Within HSE06 hybrid DFT, the BaPd₂InAl (100) surface (P4/nmm) (4.6 Å film) is found to have a work function of 2.19 eV.
the TiVC₂ (11-20) surface (P6₃/mmc) (7.4 Å film) was studied in HSE06 hybrid DFT (remark: doubtful: the cells may be in different spin or electronic states, so their differences needn't come from the stated change), where its work function equals 4.16 eV.
the YbFeGe (010) surface (C2/m) (8.2 Å film) was studied in r2SCAN meta-GGA (remark: doubtful), where its work function equals 3.71 eV.
The (100) surface of TiWO3 (C2/m) (10.4 Å film) was studied in DFT (PBEsol), where its work function equals 4.21 eV.
Within r2SCAN meta-GGA, the Ti₂RuAl₃ (10-10) surface (P6₃/mmc) (13.2 Å film) is found to have a work function of 3.94 eV.
the La₃FeC₃ (110) surface (Cmcm) (13.4 Å film) was studied in r2SCAN meta-GGA (remark: doubtful), where its work function equals 2.53 eV.
The (001) surface of Cs4CaF5 (I4/m) (9.0 Å film) was studied in DFT-LDA, where its work function equals 0.19 eV.
the RhCo (101) surface (I4₁/amd) (13.0 Å film) was studied in DFT (PBEsol), where its work function equals 4.65 eV.